Simulation summary

PtCu (No. 59) was studied in DFT (r2SCAN), where its calculated band gap equals 0.00 eV.